First-principles data

RuRhPt₆ (P4/mmm) / r²SCAN / abs(m_spin) on Ru (SOC): 1.60 Bohr magnetons
Na₂YPuS₄ (P2/m) / r²SCAN / abs(m_spin) on Pu (SOC): 4.53 Bohr magnetons / total spin mag. moment incl. SO coupling: 4.85 μB per formula unit
Tl₂PbVCl₆ (P1̄) / r2SCAN+U+rVV10 / abs(m_spin) on V (SOC): 2.47 Bohr magnetons
Zn₂MnWN₄ (I4̄2m) / r²SCAN / abs(m_spin) on Mn (SOC): 3.84 Bohr magnetons
NaLiPuCl6 (P-31c) / r2SCAN+U / abs(m_spin) on Pu (SOC): 3.68 Bohr magnetons / total spin mag. moment incl. SO coupling: 3.86 μB per formula unit
KGdW2O8 (C2/c) / r²SCAN / abs(m_spin) on Gd (SOC): 6.84 Bohr magnetons
LiTl₃U₃Se₈ (R3̄m) / r2SCAN+rVV10 / abs(m_spin) on U (SOC): 1.87 Bohr magnetons
NaUO₂Cl₂ (Amm2) / r2SCAN+U / abs(m_spin) on U (SOC): 0.84 Bohr magnetons
CaPu₂B₁₀O₁₉ (C2) / r2SCAN+U / abs(m_spin) on Pu (SOC): 4.18 Bohr magnetons / total spin mag. moment incl. SO coupling: 9.69 μB per formula unit
KPuTiO₅ (C2/c) / r²SCAN / abs(m_spin) on Pu (SOC): 2.51 Bohr magnetons / total spin mag. moment incl. SO coupling: 2.84 μB per formula unit
Hf₂TaCo (P4/mmm) / r²SCAN / abs(m_spin) on Co (SOC): 1.37 Bohr magnetons / total spin mag. moment incl. SO coupling: 0.93 μB per formula unit
PuZrH4 (P4/mmm) / r²SCAN / abs(m_spin) on Pu (SOC): 4.18 Bohr magnetons
BiCrO₄ (Fddd) / r2SCAN+U / abs(m_spin) on Cr (SOC): 0.83 Bohr magnetons / total spin mag. moment incl. SO coupling: 0.99 μB per formula unit
Li₂UV₂Se₆ (C2/m) / r²SCAN / abs(m_spin) on U (SOC): 1.62 Bohr magnetons / abs(m_spin) on V (SOC): 2.04 Bohr magnetons / total spin mag. moment incl. SO coupling: 5.93 μB per formula unit
PaCoPN (P4/nmm) / r²SCAN / abs(m_spin) on Co (SOC): 0.73 Bohr magnetons / total spin mag. moment incl. SO coupling: 0.62 μB per formula unit
FeSn₂F₁₁ (Ibam) / r2SCAN+U / abs(m_spin) on Fe (SOC): 4.09 Bohr magnetons
RbNpTiO₅ (C2/c) / r2SCAN+U / abs(m_spin) on Np (SOC): 1.69 Bohr magnetons / total spin mag. moment incl. SO coupling: 1.90 μB per formula unit
MnGaIBr₄ (P1̄) / r2SCAN+U+rVV10 / abs(m_spin) on Mn (SOC): 4.56 Bohr magnetons
RbTl₂UCl₈ (P2/m) / r2SCAN+rVV10 / abs(m_spin) on U (SOC): 1.00 Bohr magnetons / total spin mag. moment incl. SO coupling: 0.93 μB per formula unit
HfVO₄ (C2/m) / r2SCAN+U / abs(m_spin) on V (SOC): 0.74 Bohr magnetons / total spin mag. moment incl. SO coupling: 1.00 μB per formula unit
NpTe3 (Cmcm) / r2SCAN+rVV10 / abs(m_spin) on Np (SOC): 3.65 Bohr magnetons
Cm(NO₃)(SO₄)·3H₂O (P2₁/m) / r2SCAN+rVV10 / magnitude of the Cm spin magnetic moment with spin-orbit coupling: 6.32 Bohr magnetons
CoPtZn₂ (P4/mmm) / r²SCAN / abs(m_spin) on Co (SOC): 1.76 Bohr magnetons
ScWMn (Imma) / r²SCAN / abs(m_spin) on Sc (SOC): 0.18 Bohr magnetons / abs(m_spin) on Mn (SOC): 2.58 Bohr magnetons